Simulation summary

Formula & Space group & System & Theory & Result \\
\hline
Ta$_{2}$TiO$_{6}$ & C2/m & N substituting for O (site 4 of 5), 8.33% N & r2SCAN & DOS within ~0.4 eV of E$_{F}$ 0.288 states/eV per atom; spin polarisation near the Fermi level 45.24 %; net spin magnetization integrated over the cell 2.922 Bohr magnetons; largest single-site spin moment (m$_{max}$) 0.807 Bohr magnetons \\
Ni$_{3}$GaTe$_{2}$ & - & Sn substituting for Ga in a sheet, 25% Sn & MS0 & DOS within ~0.4 eV of E$_{F}$ 0.556 states/eV per atom \\
TaCu$_{2}$Al & P4mm & Ga substituting for Al, 1 in 8 & optPBE-vdW & DOS within ~0.4 eV of E$_{F}$ 0.387 states/eV per atom \\
Ta$_{2}$Co & I4/mcm & - & BLYP & DOS within ~0.4 eV of E$_{F}$ 0.929 states/eV per atom \\
Ti$_{4}$Mn$_{16}$AlGa$_{3}$ & P$\bar{4}$3m & - & PBEsol & DOS within ~0.4 eV of E$_{F}$ 1.257 states/eV per atom; spin polarisation near the Fermi level 0.45 %; largest single-site spin moment (m$_{max}$) 0.011 Bohr magnetons \\
ZrCu$_{2}$Sn & P6$_{3}$/mmc & - & HISS & DOS within ~0.4 eV of E$_{F}$ 0.171 states/eV per atom \\
V$_{4}$InC$_{2}$Sb & P$\bar{6}$m2 & Zr substituting for vanadium (site 2 of 2), 1 in 16 & r2SCAN-L & DOS within ~0.4 eV of E$_{F}$ 0.753 states/eV per atom \\
BaNiCu$_{2}$ & R3m & neutral Cu vacancy (site 2 of 2), 32-atom cell & SOGGA & DOS within ~0.4 eV of E$_{F}$ 0.619 states/eV per atom \\